First-principles data

When Cu₂As (P4/nmm) is calculated with PBEsol + Boltzmann transport (remark: the same calculation in r2SCAN missed its lab check), the electron mean free path λ along a at 295 K, from the ρλ product and the phonon-limited resistivity is 7.91 nm, the electron mean free path λ along c at 295 K, from the ρλ product and the phonon-limited resistivity is 7.94 nm, the a-axis electron mean free path at 295 K (current-weighted average) is 8.37 nm and the current-weighted electron MFP along c at 295 K is 8.18 nm.
When ReAl₆ (Cmcm) is calculated with r²SCAN + Boltzmann transport (remark: this method missed its lab check), the electron mean free path λ along a at 295 K, from the ρλ product and the phonon-limited resistivity is 6.27 nm, the electron mean free path in the b direction at 295 K, as the ρλ product over the electron-phonon resistivity is 6.53 nm, the electron mean free path λ along c at 295 K, from the ρλ product and the phonon-limited resistivity is 5.02 nm, the a-axis electron mean free path at 295 K (current-weighted average) is 6.87 nm, the current-weighted electron mean free path along the b axis at 295 K is 7.44 nm and the current-weighted electron MFP along c at 295 K is 5.91 nm.
We ran r²SCAN+SOC + Boltzmann transport on D022 Al3Hf (I4/mmm) (D022 structure) (remark: the same calculation in r2SCAN missed its lab check) and found that its electron mean free path λ along a at 295 K, from the ρλ product and the phonon-limited resistivity is 16.3 nm, its electron mean free path λ along c at 295 K, from the ρλ product and the phonon-limited resistivity is 16.1 nm, its a-axis electron mean free path at 295 K (current-weighted average) is 17.5 nm and its current-weighted electron MFP along c at 295 K is 16.7 nm.
When SrNi2Ge (P63/mmc) is calculated with PBEsol + Boltzmann transport (remark: the same calculation in r2SCAN missed its lab check), the electron mean free path λ along a at 295 K, from the ρλ product and the phonon-limited resistivity is 9.65 nm, the electron mean free path λ along c at 295 K, from the ρλ product and the phonon-limited resistivity is 7.62 nm, the a-axis electron mean free path at 295 K (current-weighted average) is 9.85 nm and the current-weighted electron MFP along c at 295 K is 9.92 nm.
We ran RPBE + Boltzmann transport on L10 ZnPt (remark: the same calculation in r2SCAN missed its lab check) and found that its electron mean free path λ along a at 295 K, from the ρλ product and the phonon-limited resistivity is 31.5 nm, its electron mean free path λ along c at 295 K, from the ρλ product and the phonon-limited resistivity is 30.8 nm, its a-axis electron mean free path at 295 K (current-weighted average) is 33.7 nm and its current-weighted electron MFP along c at 295 K is 32.8 nm.
When NbS (P6̄m2) is calculated with PBEsol + Boltzmann transport (remark: the same calculation in r2SCAN missed its lab check), the electron mean free path λ along a at 295 K, from the ρλ product and the phonon-limited resistivity is 4.72 nm, the electron mean free path λ along c at 295 K, from the ρλ product and the phonon-limited resistivity is 5.44 nm, the a-axis electron mean free path at 295 K (current-weighted average) is 5.02 nm and the current-weighted electron MFP along c at 295 K is 5.74 nm.
When CaZn5 (P6/mmm) is calculated with PBEsol + Boltzmann transport (remark: the same calculation in r2SCAN missed its lab check), the electron mean free path λ along a at 295 K, from the ρλ product and the phonon-limited resistivity is 8.82 nm, the electron mean free path λ along c at 295 K, from the ρλ product and the phonon-limited resistivity is 11.7 nm, the a-axis electron mean free path at 295 K (current-weighted average) is 9.65 nm and the current-weighted electron MFP along c at 295 K is 13.2 nm.
When Ru₂Si (Pnma) is calculated with PBEsol + Boltzmann transport (remark: the same calculation in r2SCAN missed its lab check; the mean free path is too short for Boltzmann transport to be reliable), the electron mean free path λ along a at 295 K, from the ρλ product and the phonon-limited resistivity is 3.10 nm, the electron mean free path in the b direction at 295 K, as the ρλ product over the electron-phonon resistivity is 3.92 nm, the electron mean free path λ along c at 295 K, from the ρλ product and the phonon-limited resistivity is 3.34 nm, the a-axis electron mean free path at 295 K (current-weighted average) is 3.58 nm, the current-weighted electron mean free path along the b axis at 295 K is 4.58 nm and the current-weighted electron MFP along c at 295 K is 3.81 nm.
When Heusler Cu2ZrAl (Fm-3m) is calculated with r²SCAN + Boltzmann transport (remark: this method missed its lab check), the EMFP at 295 K (ρλ product / phonon-limited resistivity) is 7.29 nm and the current-weighted electron MFP at 295 K is 7.43 nm.
When Rh₃Y₂Ge (R3̄m) is calculated with RPBE + Boltzmann transport (remark: the same calculation in r2SCAN missed its lab check), the electron mean free path λ along a at 295 K, from the ρλ product and the phonon-limited resistivity is 4.67 nm, the electron mean free path λ along c at 295 K, from the ρλ product and the phonon-limited resistivity is 4.63 nm, the a-axis electron mean free path at 295 K (current-weighted average) is 5.56 nm and the current-weighted electron MFP along c at 295 K is 5.00 nm.
We ran r²SCAN + Boltzmann transport on Ni₃Mg₂Si (R3̄m) (remark: this method missed its lab check) and found that its electron mean free path λ along a at 295 K, from the ρλ product and the phonon-limited resistivity is 11.7 nm, its electron mean free path λ along c at 295 K, from the ρλ product and the phonon-limited resistivity is 13.3 nm, its a-axis electron mean free path at 295 K (current-weighted average) is 14.2 nm and its current-weighted electron MFP along c at 295 K is 14.6 nm.
We ran r²SCAN+SOC + Boltzmann transport on IrZr (Cmcm) (remark: the same calculation in r2SCAN missed its lab check) and found that its electron mean free path λ along a at 295 K, from the ρλ product and the phonon-limited resistivity is 11.6 nm, its electron mean free path in the b direction at 295 K, as the ρλ product over the electron-phonon resistivity is 9.74 nm, its electron mean free path λ along c at 295 K, from the ρλ product and the phonon-limited resistivity is 11.9 nm, its a-axis electron mean free path at 295 K (current-weighted average) is 12.2 nm, its current-weighted electron mean free path along the b axis at 295 K is 10.9 nm and its current-weighted electron MFP along c at 295 K is 13.0 nm.
We ran RPBE + Boltzmann transport on B2 MgAu (Pm-3m) (remark: the same calculation in r2SCAN missed its lab check) and found that its EMFP at 295 K (ρλ product / phonon-limited resistivity) is 14.9 nm and its current-weighted electron MFP at 295 K is 15.5 nm.
We ran r²SCAN + Boltzmann transport on hcp Zn (P63/mmc) and found that its electron mean free path λ along a at 295 K, from the ρλ product and the phonon-limited resistivity is 15.8 nm, its electron mean free path λ along c at 295 K, from the ρλ product and the phonon-limited resistivity is 9.49 nm, its a-axis electron mean free path at 295 K (current-weighted average) is 16.1 nm and its current-weighted electron MFP along c at 295 K is 11.3 nm.
When D011 NiAl₃ is calculated with PBEsol + Boltzmann transport (remark: the same calculation in r2SCAN missed its lab check), the electron mean free path λ along a at 295 K, from the ρλ product and the phonon-limited resistivity is 13.2 nm, the electron mean free path in the b direction at 295 K, as the ρλ product over the electron-phonon resistivity is 11.1 nm, the electron mean free path λ along c at 295 K, from the ρλ product and the phonon-limited resistivity is 11.3 nm, the a-axis electron mean free path at 295 K (current-weighted average) is 15.3 nm, the current-weighted electron mean free path along the b axis at 295 K is 12.5 nm and the current-weighted electron MFP along c at 295 K is 12.7 nm.
We ran r²SCAN+SOC + Boltzmann transport on L12 Ru₃Nb (remark: the same calculation in r2SCAN missed its lab check; the mean free path is too short for Boltzmann transport to be reliable) and found that its EMFP at 295 K (ρλ product / phonon-limited resistivity) is 3.71 nm and its current-weighted electron MFP at 295 K is 4.88 nm.
We ran r²SCAN+SOC + Boltzmann transport on L12 InMg₃ (Pm3̄m) (remark: the same calculation in r2SCAN missed its lab check) and found that its EMFP at 295 K (ρλ product / phonon-limited resistivity) is 15.4 nm and its current-weighted electron MFP at 295 K is 16.3 nm.
When L21 AlScPd₂ is calculated with r²SCAN+SOC + Boltzmann transport (remark: the same calculation in r2SCAN missed its lab check; the phonons aren't converged; the lattice has imaginary phonons at 295 K in one or more functionals), the EMFP at 295 K (ρλ product / phonon-limited resistivity) is 4.53 nm and the current-weighted electron MFP at 295 K is 5.38 nm.
We ran r²SCAN + Boltzmann transport on D022 Al3Ta (I4/mmm) (D022 structure) (remark: this method missed its lab check) and found that its electron mean free path λ along a at 295 K, from the ρλ product and the phonon-limited resistivity is 28.3 nm, its electron mean free path λ along c at 295 K, from the ρλ product and the phonon-limited resistivity is 19.3 nm, its a-axis electron mean free path at 295 K (current-weighted average) is 37.3 nm and its current-weighted electron MFP along c at 295 K is 28.5 nm.
We ran r²SCAN+SOC + Boltzmann transport on PtLa (Cmcm) (remark: the same calculation in r2SCAN missed its lab check) and found that its electron mean free path λ along a at 295 K, from the ρλ product and the phonon-limited resistivity is 5.49 nm, its electron mean free path in the b direction at 295 K, as the ρλ product over the electron-phonon resistivity is 5.91 nm, its electron mean free path λ along c at 295 K, from the ρλ product and the phonon-limited resistivity is 5.82 nm, its a-axis electron mean free path at 295 K (current-weighted average) is 6.19 nm, its current-weighted electron mean free path along the b axis at 295 K is 6.42 nm and its current-weighted electron MFP along c at 295 K is 6.22 nm.
When MgNiGe (Pnma) is calculated with r²SCAN + Boltzmann transport (remark: this method missed its lab check), the electron mean free path λ along a at 295 K, from the ρλ product and the phonon-limited resistivity is 6.87 nm, the electron mean free path in the b direction at 295 K, as the ρλ product over the electron-phonon resistivity is 7.84 nm, the electron mean free path λ along c at 295 K, from the ρλ product and the phonon-limited resistivity is 8.86 nm, the a-axis electron mean free path at 295 K (current-weighted average) is 8.33 nm, the current-weighted electron mean free path along the b axis at 295 K is 9.30 nm and the current-weighted electron MFP along c at 295 K is 11.0 nm.
When CsCl-type AlRu is calculated with RPBE + Boltzmann transport (remark: the same calculation in r2SCAN missed its lab check), the EMFP at 295 K (ρλ product / phonon-limited resistivity) is 7.88 nm and the current-weighted electron MFP at 295 K is 8.46 nm.
When Cu₂Sc (I4/mmm) is calculated with PBEsol + Boltzmann transport (remark: the same calculation in r2SCAN missed its lab check), the electron mean free path λ along a at 295 K, from the ρλ product and the phonon-limited resistivity is 11.3 nm, the electron mean free path λ along c at 295 K, from the ρλ product and the phonon-limited resistivity is 11.4 nm, the a-axis electron mean free path at 295 K (current-weighted average) is 12.1 nm and the current-weighted electron MFP along c at 295 K is 12.4 nm.
We ran PBEsol + Boltzmann transport on VRh3 (Pm-3m) (remark: the same calculation in r2SCAN missed its lab check) and found that its EMFP at 295 K (ρλ product / phonon-limited resistivity) is 8.88 nm and its current-weighted electron MFP at 295 K is 10.3 nm.